hybrid DFT (HSE06) run on BiSbSeTe2, isolated sheet (remark: doubtful) finished: EA = 4.23 eV
HSE03 run on InTe, sheet, two layers, parallel, Te over a hollow (remark: doubtful) finished: EA = 3.83 eV